- NbNaSb (P4/nmm, no. 129): r²SCAN+rVV10 ΔHf -0.34 eV per atom
- BaCs2SiO4 (C2/m, no. 12): r2SCAN ΔHf -2.64 eV per atom
- Hf3SiO8 (P-43m, no. 215): r²SCAN+rVV10 ΔHf -3.63 eV per atom
- Cu4GeSe4 (R3m, no. 160): r2SCAN ΔHf -0.19 eV per atom
- H2TeO4 (P21/c): r²SCAN+rVV10 ΔHf -1.06 eV per atom
- In3Dy4TlSe8 (R-3m, no. 166): r²SCAN+rVV10 ΔHf -1.53 eV per atom
- Ti16Ge8O47Te (P1, no. 1): HSE06 ΔHf -2.60 eV per atom
- Hf2Tm2O7 (Ama2, no. 40): r2SCAN ΔHf -3.88 eV per atom
- Re3W2O2N8H5 (P1, no. 1): r²SCAN+rVV10 ΔHf -0.65 eV per atom
- SrRb3IO6 (C2/m, no. 12): r2SCAN ΔHf -1.57 eV per atom
- Mg5Rh2Pt4Sn (P4/mmm): PBEsol ΔHf -0.71 eV per atom
- LuCs3H6 (P2_1/c, no. 14): HSE06 ΔHf -0.33 eV per atom
- Mg16Ge16Sb31H (P2): HSEsol ΔHf -0.08 eV per atom
- Pd4VMo7N6 (R3m): r2SCAN ΔHf -0.47 eV per atom
- Sn2Ca3Sb2Te2 (P-3m1, no. 164): r²SCAN+rVV10 ΔHf -1.11 eV per atom
- Ca15Ge8SiO32 (P1, no. 1): r2SCAN ΔHf -2.77 eV per atom
- Sn3In8Zn4MoSb15O (Pm, no. 6): r²SCAN+rVV10 ΔHf -0.10 eV per atom
- GaInAs2 (Pmn2_1, no. 31): r²SCAN+rVV10 ΔHf -0.37 eV per atom
- Ga13Cs3As10 (P4_2/mmc, no. 131): r2SCAN ΔHf -0.41 eV per atom
- In7Ni9Rb2 (P-3m1, no. 164): r²SCAN+rVV10 ΔHf -0.13 eV per atom
- Sc4GeSi2Te (Cmcm, no. 63): r²SCAN+rVV10 ΔHf -1.00 eV per atom
- Ge5Te4S (Imm2, no. 44): r²SCAN+rVV10 ΔHf -0.04 eV per atom
- NbAs2 (C2/m): r2SCAN ΔHf -0.61 eV per atom
- AlGa4CoTi (P4/mmm, no. 123): r2SCAN ΔHf -0.34 eV per atom
- Ta2O5 (I4/mmm): r²SCAN+rVV10 ΔHf -2.97 eV per atom [expt.: Ta2O5 (phase not stated): formation enthalpy = -489 kcal/mol, or -3.029 eV/atom (298 K)]
- Bi2Cu3S2 (I2_13, no. 199): r²SCAN+rVV10 ΔHf 0.03 eV per atom
- In2Se3 (P-3m1): r²SCAN+rVV10 ΔHf -0.65 eV per atom [expt.: In2Se3 (hexagonal): formation enthalpy = -343 kJ/mol]
- W9Si18N36F (P3m1, no. 156): r2SCAN ΔHf -1.13 eV per atom
- Cd4AlCrOB4F27 (P1, no. 1): r²SCAN+rVV10 ΔHf -2.83 eV per atom
- NiCo2Li (Immm, no. 71): r2SCAN ΔHf 0.08 eV per atom
- Li2Ta7Se12 (P-31m): r2SCAN ΔHf -1.00 eV per atom
- TaSiSb (P4/nmm): vdW-DF-cx ΔHf -0.35 eV per atom